First-principles data

bare 2×2-reconstructed Si(111) containing adatoms and rest atoms, following chlorine adsorption to 5.2 × 10¹⁴ cm⁻², reaction 1/2 Cl2(g) → Cl(surface), 1.53 nm² supercell by r2SCAN+rVV10 (remark: this method missed its lab check on metals; a rebuilt layer, which a real surface needn't reach) => integral reaction energy at this coverage, averaged from zero coverage -2.75 eV, mean energy change of the reaction on going from 3.9 nm⁻² to this coverage -2.63 eV